ZnMgSe2 in I-42d; BEEF-vdW; second-order elastic constant C33: 64.91 GPa; second-order elastic constant C44: 29.32 GPa; polycrystalline Poisson's ratio ν (Hill average): 0.314; polycrystalline longitudinal elastic wave velocity vl: 4.365 km s⁻¹; shear sound speed (polycrystalline): 2.273 km s⁻¹; Debye temperature from elastic constants: 256.9 K
CuWHf in P4/nmm; DFT-HSE06; second-order elastic constant C33: 280.8 GPa; second-order elastic constant C44: 79.62 GPa; polycrystalline Poisson's ratio ν (Hill average): 0.292; polycrystalline longitudinal elastic wave velocity vl: 4.506 km s⁻¹; shear sound speed (polycrystalline): 2.442 km s⁻¹; Debye temperature from elastic constants: 319.6 K